DFT results

Q: What does r²SCAN give for LiFeO2 (space group I-42d)?
A: The maximum local magnetic moment is 3.52 μB, the magnetisation μ0M is 0.00 T and the energy of the lowest non-ferromagnetic order relative to the ferromagnetic state is -410.5 meV per magnetic atom.
Experimentally, LiFeO2 (tetragonal, I41/amd) has an ordered moment of 4.5 μB (for Fe, 77 K).

Q: What does r²SCAN+U give for CaFeVO4 (space group Pnma)?
A: The E_form is -2.48 eV atom⁻¹.

Q: What does GGA-PBE give for K3PO4 (space group Cmc2_1)?
A: The V/N is 17.7 Å³/atom.

Task: estimate the r²SCAN result for Ba3Bi2TeO9 (space group C2).
Answer: volumetric mass density 7.36 g/cm³ and decomposition energy (negative if stable) 20 meV/atom

Task: estimate the HSE result for Sr2PtO (space group R-3m).
Answer: total magnetic moment per atom 0.00 μB per atom

Q: What does r²SCAN give for ScPd2B (space group P6_222)?
A: The total magnetic moment per atom is 0.00 μB per atom.

Q: What does r²SCAN give for defect chalcopyrite ZnGa2S4?
A: The volumetric mass density is 3.77 g/cm³, the decomposition energy (negative if stable) is -30 meV/atom and the cohesive energy (E_coh) is 3.60 eV atom⁻¹.
Measurements on it find a density of 3.8 g/cm³ (defect chalcopyrite, structure assignment uncertain).

Q: What does r²SCAN give for MgTiAu2 (space group Fm-3m)?
A: The calculated bandgap is 0.00 eV.

Task: estimate the r²SCAN result for Rb3KBr4 (space group Pm-3m).
Answer: shear elastic modulus 7 GPa and elastic modulus 19 GPa

Task: estimate the HSE result for Cs2CdFe(CN)6 (space group Fm-3m).
Answer: calculated bandgap 5.75 eV

Task: estimate the r²SCAN result for KH3PO4Cl (space group P3).
Answer: V/N 13.1 Å³/atom

Task: estimate the r²SCAN+rVV10 result for Mg2ZrBr6 (space group P3m1) (remark: the crystal is unstable).
Answer: energy required to release solid Br 1.96 eV atom⁻¹

Task: estimate the r²SCAN result for orthorhombic LiO2.
Answer: volumetric mass density 2.41 g/cm³, decomposition energy (negative if stable) 40 meV/atom and cohesive energy (E_coh) 3.41 eV atom⁻¹

Task: estimate the r²SCAN+U+rVV10 result for Cs3Mn2F9 (space group C2).
Answer: volumetric mass density 4.67 g/cm³ and decomposition energy (negative if stable) 39 meV/atom

Task: estimate the GGA-PBE result for Fe3Ti2Nb2O12 (space group C2/m).
Answer: maximum local magnetic moment 3.22 μB, magnetisation μ0M 0.00 T and energy of the lowest non-ferromagnetic order relative to the ferromagnetic state -25 meV per magnetic atom

Task: estimate the r²SCAN result for RuOsAs4 (space group P2/m).
Answer: E_form -0.37 eV atom⁻¹

Q: What does r²SCAN give for SrEu(HF2)2F2 (space group P4mm) (remark: the magnetic order is undecided)?
A: The maximum local magnetic moment is 6.80 μB, the magnetisation μ0M is 0.59 T and the energy of the lowest non-ferromagnetic order relative to the ferromagnetic state is 0.0 meV per magnetic atom.

Q: What does G0W0@r²SCAN (with r²SCAN's spin-orbit coupling added) give for CsIO4 (space group I4_1/a)?
A: The calculated direct QP gap (G₀W₀+SOC) is 6.29 eV and the calculated direct QP gap minus fundamental QP gap (G_0W_0, SOC included) is 0.02 eV.

Q: What does r²SCAN+rVV10 give for K2HgSnPo4 (space group I-42m)?
A: The V/N is 35.8 Å³/atom.

Q: What does r²SCAN+rVV10 give for CsTaCl6 (space group C2/c)?
A: The V/N is 28.1 Å³/atom.

Task: estimate the PBE0 result for Li2BeOF2 (space group R3m).
Answer: total magnetic moment per atom 0.00 μB per atom

Task: estimate the r²SCAN+rVV10 result for 2H-WSeS.
Answer: volumetric mass density 8.45 g/cm³, decomposition energy (negative if stable) 7 meV/atom and cohesive energy (E_coh) 5.46 eV atom⁻¹

Task: estimate the PBEsol+DMFT at 600 K with a fixed double counting, paramagnetic result for CaMn2Si2 (space group I4/mmm) (double counting: fixed, kelvin: 600).
Answer: DMFT spectral gap in the paramagnetic state 0.0 eV, DMFT long-time local moment along one axis in the paramagnetic state, maximum over sites 2.9 μB and largest DMFT instantaneous on-site magnetic moment (z component) 3.20 μB

Q: What does r²SCAN+rVV10 give for TlAgTeO3 (space group Iba2)?
A: The E_form is -0.84 eV atom⁻¹.